Calculated properties

At the DFT-PBEsol level, RbVSe2 (Fddd) shows a density of states within about 0.4 eV of the Fermi level of 0.584 states/eV per atom, a spin polarisation near the Fermi level of -10.48 % and a largest spin moment on one atom of 0.420 μB.
According to DFT-PBEsol, Ge substituting for Al in Sc2VAlO6 (R3) (1 in 4) has a density of states within about 0.4 eV of the Fermi level of 0.352 states/eV per atom, a spin polarisation near the Fermi level of 99.93 %, a net spin moment of the cell of 9 μB and a largest spin moment on one atom of 1.637 μB.
At the DFT (LDA) level, P substituting for Se (site 2 of 2) in Nb2MoSe2Te4 (P3m1) (25% P) shows a density of states within about 0.4 eV of the Fermi level of 0.617 states/eV per atom.
According to rev-vdW-DF2, a neutral Mg vacancy (V(Mg)) (site 2 of 3) in strontium magnesium tin germanide (Sr2Mg4SnGe3) (P-4m2) (30-atom cell) has a density of states within about 0.4 eV of the Fermi level of 0.353 states/eV per atom.
At the optPBE-vdW level, an As dopant on a Si site (As(Si)) in cobalt aluminum silicide (Co2AlSi) (Fm-3m) (1 in 8) shows a density of states within about 0.4 eV of the Fermi level of 0.461 states/eV per atom, a spin polarisation near the Fermi level of 10.26 %, a net spin moment of the cell of 9.963 μB and a largest spin moment on one atom of 0.661 μB.
At the rev-vdW-DF2 level, a neutral Ne interstitial (Ne(i)) in zirconium tungsten oxide (ZrWO4) (I4_1/amd) (24-atom cell) shows a density of states within about 0.4 eV of the Fermi level of 0.634 states/eV per atom.
According to DFT-r2SCAN, a neutral Mo vacancy in Nb2MoN3 (P-6m2) (48-atom cell) has a density of states within about 0.4 eV of the Fermi level of 0.313 states/eV per atom.
According to DFT-PBEsol, a neutral Zn vacancy (V(Zn)) (site 2 of 4) in intermetallic Mg3Zn8Ga (Cm) (36-atom cell) has a density of states within about 0.4 eV of the Fermi level of 0.298 states/eV per atom.
At the DFT-HSE06 level, TiRh3In2 (P4/mmm) shows a density of states within about 0.4 eV of the Fermi level of 0.306 states/eV per atom.
According to DFT-PBEsol, a Zn dopant on a Cu site (Zn(Cu)) in intermetallic TiCoCuAl (F-43m) (1 in 8) has a density of states within about 0.4 eV of the Fermi level of 0.726 states/eV per atom.
According to HSEsol, A15 Mo3Sn (Pm-3n) has a density of states within about 0.4 eV of the Fermi level of 0.444 states/eV per atom.
According to DFT-r2SCAN, neutral antisite Ti on the Ta sublattice (Ti(Ta)) (site 3 of 3) in Ta3TiC3Si (Cm) (24-atom cell) has a density of states within about 0.4 eV of the Fermi level of 0.301 states/eV per atom.
According to HSE03, hcp silver has a density of states within about 0.4 eV of the Fermi level of 0.246 states/eV per atom.
At the DFT-PBEsol level, a Ta dopant on a Hf site (Ta(Hf)) (site 2 of 2) in hafnium titanium carbide (Hf3Ti4C7) (R-3m) (16.7% Ta) shows a density of states within about 0.4 eV of the Fermi level of 0.186 states/eV per atom.
At the rMS-RPBEl level, a neutral Pt vacancy (site 2 of 3) in Pt5Cu3 (R-3m) (32-atom cell) shows a density of states within about 0.4 eV of the Fermi level of 0.735 states/eV per atom.
At the DFT-HSE06 level, a neutral Ru vacancy (V(Ru)) in strontium ruthenium zinc phosphide (SrRuZnP) (P4/nmm) (32-atom cell) shows a density of states within about 0.4 eV of the Fermi level of 0.354 states/eV per atom.
At the r²SCAN+SOC level, a Lu dopant on a Sc site (Lu(Sc)) in intermetallic Sc2PdAu (P4/mmm) (1 in 16) shows a density of states within about 0.4 eV of the Fermi level of 0.663 states/eV per atom.
At the DFT-r2SCAN level, a neutral Au vacancy in Ba3Pd4Au4 (I-42m) (33-atom cell) shows a density of states within about 0.4 eV of the Fermi level of 0.223 states/eV per atom.
At the SOGGA level, neutral interstitial Hf (Hf(i)) in barium hafnium vanadium oxide (Ba3Hf2VO9) (P-3m1) (30-atom cell) (remark: doubtful) shows a density of states within about 0.4 eV of the Fermi level of 0.209 states/eV per atom.
According to r²SCAN+SOC, indium tin antimonide (InSnSb) (R3m) has a density of states within about 0.4 eV of the Fermi level of 0.396 states/eV per atom.
At the DFT-r2SCAN level, a neutral Pt interstitial in SrPt3P (C2/m) (30-atom cell) shows a density of states within about 0.4 eV of the Fermi level of 0.283 states/eV per atom.
At the DFT-r2SCAN level, a neutral Bi vacancy in Cu3BiO4 (Pm-3n) (32-atom cell) shows a density of states within about 0.4 eV of the Fermi level of 0.498 states/eV per atom.
According to DFT-HSE06, intermetallic Ti4Nb3 (P2_1/m) has a density of states within about 0.4 eV of the Fermi level of 1.095 states/eV per atom.
At the vdW-DF-cx level, neutral antisite Cu on the Al sublattice (Cu(Al)) in L21 ScCu2Al (32-atom cell) shows a density of states within about 0.4 eV of the Fermi level of 0.449 states/eV per atom.
At the r²SCAN+SOC level, a vanadium dopant on a Ta site in intermetallic TiTaMo2 (P4/mmm) (1 in 8) shows a density of states within about 0.4 eV of the Fermi level of 1.170 states/eV per atom.
According to SCAN+rVV10, intermetallic NbVFe2 (P4/mmm) (remark: doubtful) has a density of states within about 0.4 eV of the Fermi level of 0.805 states/eV per atom, a spin polarisation near the Fermi level of 16.03 % and a largest spin moment on one atom of 2.165 μB.
At the DFT-HSE06 level, a B dopant on a C site (B(C)) (site 3 of 7) in silicon carbide (Cm) (7.14% B) shows a density of states within about 0.4 eV of the Fermi level of 0.023 states/eV per atom.
According to vdW-DF-cx, A15 Ti3Pt has a density of states within about 0.4 eV of the Fermi level of 1.257 states/eV per atom.
At the HISS level, a Ge dopant on a C site (Ge(C)) (site 1 of 2) in Ta4AlC3 MAX phase (4.17% Ge) shows a density of states within about 0.4 eV of the Fermi level of 0.265 states/eV per atom.
According to HISS, a Pd dopant on a Zr site (Pd(Zr)) in zirconium diboride (P-3m1) (1 in 18) has a density of states within about 0.4 eV of the Fermi level of 0.125 states/eV per atom.
According to WC, neutral interstitial Zr (Zr(i)) in barium zirconium tantalum oxide (Ba3ZrTa2O9) (P4/mmm) (30-atom cell) has a density of states within about 0.4 eV of the Fermi level of 0.258 states/eV per atom.
At the DFT (LDA) level, Ta4NiPt (I422) shows a density of states within about 0.4 eV of the Fermi level of 0.832 states/eV per atom.